DFT results

r2SCAN+rVV10 gives a-(SiO2)0.615(SrO)0.268(Na2O)0.117 (remark: a learned potential made the glass) a harmonic heat capacity (100 K) of 0.286 J/(g K), a harmonic heat capacity (150 K) of 0.411 J/(g K), a harmonic heat capacity (200 K) of 0.506 J/(g K), a harmonic heat capacity (250 K) of 0.582 J/(g K), a harmonic heat capacity (300 K) of 0.643 J/(g K) and a harmonic heat capacity (400 K) of 0.732 J/(g K). r2SCAN+rVV10 gives a-Ge27Si5Te21Se47 (at.%) (remark: a learned potential made the glass) a harmonic heat capacity (100 K) of 0.201 J/(g K), a harmonic heat capacity (150 K) of 0.239 J/(g K), a harmonic heat capacity (200 K) of 0.259 J/(g K), a harmonic heat capacity (250 K) of 0.270 J/(g K), a harmonic heat capacity (300 K) of 0.276 J/(g K) and a harmonic heat capacity (400 K) of 0.284 J/(g K).